Computed values

Crystal, Method, Remark, Result
"one Cr atom on free-standing monolayer h-BN with a single B vacancy, at 2% biaxial tension", RPBE on r²SCAN+rVV10 geometries, the same calculation in r2SCAN+rVV10 missed its lab check, "ΔE_min (ref. adatom on pristine sheet) -8.74 eV; energy difference between the penetration transition state and an adatom on the pristine sheet, positive if the transition state is higher -7.49 eV"
"Nb/1T-HfSe2 monolayer with one upper-face Se monovacancy (one Nb atom, no substrate)", r²SCAN+rVV10, this method missed its lab check, ΔE_min (ref. adatom on pristine sheet) -0.60 eV